Simulation summary

GGA-PBEsol predicts that rhombohedral HgMgS₅Zn₃ (R3m) has a heat of formation of -0.80 eV/atom. vdW-DF-cx gives In4Al3N2Sb5 (R3m) (remark: doubtful: it includes the strain energy of another functional's geometry) a heat of formation of 0.10 eV/atom. LDA predicts that RbCuO (I4/mmm) (remark: doubtful: it includes the strain energy of another functional's geometry) has a heat of formation of -1.08 eV/atom. LDA predicts that monoclinic AsClI₂Zn₃ (Pm) has a heat of formation of -0.65 eV/atom. GGA-PBEsol gives tetragonal BaBi₂Mg₂ (I4/mmm) a heat of formation of -0.63 eV/atom. HSE predicts that orthorhombic Al₂Fe (Fddd) has a heat of formation of 0.08 eV/atom. Experimentally, Al2Fe (P-1) has a formation enthalpy of -81.46 kJ/mol (298 K). LDA predicts that cubic Nb₃Pd (Pm3̄n) has a heat of formation of -0.17 eV/atom. GGA-PBEsol gives tetragonal FLaTe (P4/nmm) a heat of formation of -2.73 eV/atom. r²SCAN gives tetragonal CaPdRuSi₂ (I4̄m2) a heat of formation of -0.82 eV/atom. HSE gives trigonal C₅GeSn₂ (P3m1) a heat of formation of 1.22 eV/atom. AM05 gives monoclinic Br₄I₂InMgTl (C2) (remark: doubtful: it includes the strain energy of another functional's geometry) a heat of formation of -0.99 eV/atom. r²SCAN predicts that orthorhombic Bi₄O₄Se₃ (Amm2) has a heat of formation of -0.90 eV/atom. HSE predicts that tetragonal PdV₄Zn (P4/mmm) has a heat of formation of -0.10 eV/atom. SG4 gives orthorhombic CNTi₂V₂ (Imm2) a heat of formation of -0.91 eV/atom. GGA-PBEsol gives Li2CaO2 (P-3m1) a heat of formation of -2.34 eV/atom. GGA-PBEsol gives Sc2NiZn (Fm-3m) a heat of formation of -0.42 eV/atom.